| Compound | Space group | System | Method | Result |
|---|---|---|---|---|
| Co2Ag2In3Al3 | Pm | -3% biaxial strain in the (001) plane | vdW-DF-C09 | volume 17.3 Å³ per atom |
| AgSn | Pm-3m | same cell size and shape as AgPb | vdW-DF-C09 | calculated band gap 0.00 eV |
| CaIn | Pm-3m | - | DFT-PBE | volume 29.0 Å³ per atom |
| CrSeTe | P3m1 | +1.5% shear strain between [0001] and [11-20] | rev-vdW-DF2 | mean distance to the nearest neighbour 2.543 Å; shortest distance from Te to its first shell of neighbours 2.715 Å; longest distance from Te to its first shell of neighbours 2.721 Å |
| silica (SiO2) | Ima2 | shear strain of +4.5% between the [001] and [100] directions | non-SCC DFTB (tight binding) | energy relative to the unstrained cell 2.279 meV/atom; shear stress 0.967 GPa |
| MgPdF4 | Cmmm | - | r2SCAN+rVV10 | density of states within about 0.2 eV of the Fermi level 0.897 states/eV per atom |
| ZrTi2N2O | I4mm | - | DFT (r2SCAN) | density of states within about 0.2 eV of the Fermi level 0.483 states/eV per atom |
| NaMg4LaSb4 | P2/m | - | PET-OMat-S+D3(BJ) (machine-learned potential) | formation energy -0.60 eV per atom |